Calculated properties

vdW-DF2 predicts that Ca2Al2Ga2SnGe (space group Cmm2) (periodic 2/2 multilayer) has a N(E) within ~0.4 eV of EF of 0.481 states/eV per atom.
DFT-r2SCAN predicts that NaCaCl3 (space group R3c) has a formation energy from the elements of -2.46 eV per atom.
DFT-PBEsol gives TaCo (space group Pm-3m) (remark: not the ground state) a formation energy from the elements of -0.09 eV per atom.
DFT-r2SCAN gives CsKCAs2 (space group Cm) (1 + 1 superlattice) (remark: doubtful) a CBM effective mass of 0.95 m0.
PET-OMat-S (machine-learned potential) predicts that TaVIr2 (space group P4/mmm) (1 + 1 superlattice) has a bulk elastic modulus of 261 GPa.
EAM (force field) predicts that Fe3Pd2Pt2Ni (space group I4mm) (periodic 1/1 multilayer) has a bulk elastic modulus of 184 GPa.
DFT-PBEsol gives SrYLuH8 (space group Pmmm) (periodic 1/1 multilayer) a volume per atom of 13.8 Å^3/atom.
DFT-PBEsol predicts that BaSrCuO3 (space group Pmmn) (periodic 2/2 multilayer) (remark: doubtful) has a maximum local spin moment of 0.105 μ_B.
DFT (LDA) predicts that Ta2V2GeSi (space group P4mm) has a computed band gap of 0.00 eV.
DFT (LDA) gives D019 WIr3 (space group P63/mmc) a N(E) within ~0.4 eV of EF of 0.574 states/eV per atom.
PBEsol+SOC gives GdLuCu2Si2 (space group P-3m1) (periodic 1/1 multilayer) a magnetic moment per atom of 1.17 Bohr magnetons per atom.
BLYP predicts that Ca2GeSiN4 (space group I-4) (remark: doubtful) has a mh* (harmonic average over directions) of 1.375 m0.